First-principles data

1. NaTaOCl4 in C2, -2.4% biaxial strain in the (100) plane, other dimensions held: HSE06+D3(BJ) (remark: without LO-TO splitting) highest zone-center phonon 579 cm⁻¹
2. NbCo4Ag in F-43m: PET-OMat-S (machine-learned potential) (remark: without LO-TO splitting) highest zone-center phonon 340 cm⁻¹
3. chalcopyrite silver aluminum sulfide, +2.4% biaxial strain in the (001) plane: GGA-PBEsol (remark: without LO-TO splitting) highest zone-center phonon 430 cm⁻¹
4. Au2HgSiTe4 in I-42m: PET-OMat-S (machine-learned potential) (remark: without LO-TO splitting) highest zone-center phonon 304 cm⁻¹